Simulation summary

Formula, Symmetry, Method, Result
orthorhombic Ru4Al3P, Pmmm, r2SCAN meta-GGA, elastic modulus c44 138 GPa; elastic modulus c55 124 GPa; elastic modulus c66 106 GPa
triclinic lead orthosilicate, P-1, r2SCAN meta-GGA, elastic modulus c45 -6.6 GPa; elastic modulus c46 -1.2 GPa; elastic modulus c56 -0.3 GPa